Simulation summary

SrGa4Se7 (Pmn21, no. 31) by r2SCAN+rVV10 shifted to the HSE06 gap -> lowest photon energy with direct absorption coefficient α_dir ≥ 1 μm⁻¹ 2.91 eV, computed absorption edge offset above Eg 0.15 eV, lowest photon energy with direct absorption coefficient α_dir ≥ 10 μm⁻¹ 3.31 eV, direct optical absorption coefficient α at λ = 589 nm 0.00 per μm, ideal solar cell efficiency η (thickness L = 0.5 μm, direct absorption) 5.7 %
Mg2PH (R-3m) by r2SCAN shifted to the HSE06 gap -> lowest photon energy with direct absorption coefficient α_dir ≥ 1 μm⁻¹ 3.62 eV, computed absorption edge offset above Eg 0.94 eV, lowest photon energy with direct absorption coefficient α_dir ≥ 10 μm⁻¹ 4.02 eV, direct optical absorption coefficient α at λ = 589 nm 0.00 per μm, ideal solar cell efficiency η (thickness L = 0.5 μm, direct absorption) 0.6 %
C3H6Cl4CuN2O (P21/c, no. 14) by r2SCAN+rVV10 shifted to the HSE06 gap -> lowest photon energy with direct absorption coefficient α_dir ≥ 1 μm⁻¹ 3.15 eV, computed absorption edge offset above Eg 0.05 eV, lowest photon energy with direct absorption coefficient α_dir ≥ 10 μm⁻¹ 4.58 eV, direct optical absorption coefficient α at λ = 589 nm 0.00 per μm, ideal solar cell efficiency η (thickness L = 0.5 μm, direct absorption) 2.4 %
NaTaBr6 (R-3, no. 148) by r2SCAN+rVV10 shifted to the HSE06 gap -> lowest photon energy with direct absorption coefficient α_dir ≥ 1 μm⁻¹ 2.92 eV, computed absorption edge offset above Eg 0.04 eV, lowest photon energy with direct absorption coefficient α_dir ≥ 10 μm⁻¹ 3.05 eV, direct optical absorption coefficient α at λ = 589 nm 0.00 per μm, ideal solar cell efficiency η (thickness L = 0.5 μm, direct absorption) 5.3 %
NaYF4 (P4/mmm) by r2SCAN shifted to the HSE06 gap -> lowest photon energy with direct absorption coefficient α_dir ≥ 1 μm⁻¹ 9.96 eV, computed absorption edge offset above Eg 0.76 eV, lowest photon energy with direct absorption coefficient α_dir ≥ 10 μm⁻¹ 10.19 eV, direct optical absorption coefficient α at λ = 589 nm 0.00 per μm, ideal solar cell efficiency η (thickness L = 0.5 μm, direct absorption) 0.0 %
KMn(CO3)F (P-6c2, no. 188) by r2SCAN+U shifted to the HSE06 gap -> lowest photon energy with direct absorption coefficient α_dir ≥ 1 μm⁻¹ 6.23 eV, computed absorption edge offset above Eg 0.92 eV, lowest photon energy with direct absorption coefficient α_dir ≥ 10 μm⁻¹ 7.25 eV, direct optical absorption coefficient α at λ = 589 nm 0.00 per μm, ideal solar cell efficiency η (thickness L = 0.5 μm, direct absorption) 0.0 %
(H3O)(HF)F (P21/c, no. 14) by r2SCAN+rVV10 shifted to the HSE06 gap -> lowest photon energy with direct absorption coefficient α_dir ≥ 1 μm⁻¹ 9.87 eV, computed absorption edge offset above Eg 0.37 eV, lowest photon energy with direct absorption coefficient α_dir ≥ 10 μm⁻¹ 10.36 eV, direct optical absorption coefficient α at λ = 589 nm 0.00 per μm, ideal solar cell efficiency η (thickness L = 0.5 μm, direct absorption) 0.0 %
C12H14N2O5 (P-1) by r2SCAN+rVV10 shifted to the HSE06 gap -> lowest photon energy with direct absorption coefficient α_dir ≥ 1 μm⁻¹ 3.73 eV, computed absorption edge offset above Eg 0.18 eV, lowest photon energy with direct absorption coefficient α_dir ≥ 10 μm⁻¹ 3.94 eV, direct optical absorption coefficient α at λ = 589 nm 0.00 per μm, ideal solar cell efficiency η (thickness L = 0.5 μm, direct absorption) 0.5 %
Gd6WO12 (R-3, no. 148) by r2SCAN shifted to the HSE06 gap -> lowest photon energy with direct absorption coefficient α_dir ≥ 1 μm⁻¹ 4.47 eV, computed absorption edge offset above Eg 0.07 eV, lowest photon energy with direct absorption coefficient α_dir ≥ 10 μm⁻¹ 5.03 eV, direct optical absorption coefficient α at λ = 589 nm 0.00 per μm, ideal solar cell efficiency η (thickness L = 0.5 μm, direct absorption) 0.0 %
CeYO2I2 (P4mm) by r2SCAN+rVV10 shifted to the HSE06 gap -> lowest photon energy with direct absorption coefficient α_dir ≥ 1 μm⁻¹ 3.77 eV, computed absorption edge offset above Eg 0.24 eV, lowest photon energy with direct absorption coefficient α_dir ≥ 10 μm⁻¹ 6.40 eV, direct optical absorption coefficient α at λ = 589 nm 0.00 per μm, ideal solar cell efficiency η (thickness L = 0.5 μm, direct absorption) 0.2 %
P2Br4 (P-1) by r2SCAN+rVV10 shifted to the HSE06 gap -> lowest photon energy with direct absorption coefficient α_dir ≥ 1 μm⁻¹ 3.12 eV, computed absorption edge offset above Eg 0.22 eV, lowest photon energy with direct absorption coefficient α_dir ≥ 10 μm⁻¹ 4.57 eV, direct optical absorption coefficient α at λ = 589 nm 0.00 per μm, ideal solar cell efficiency η (thickness L = 0.5 μm, direct absorption) 3.7 %
Ba3PbBr8 (I4/mmm) by r2SCAN+rVV10 shifted to the HSE06 gap -> lowest photon energy with direct absorption coefficient α_dir ≥ 1 μm⁻¹ 4.80 eV, computed absorption edge offset above Eg 0.16 eV, lowest photon energy with direct absorption coefficient α_dir ≥ 10 μm⁻¹ 4.96 eV, direct optical absorption coefficient α at λ = 589 nm 0.00 per μm, ideal solar cell efficiency η (thickness L = 0.5 μm, direct absorption) 0.0 %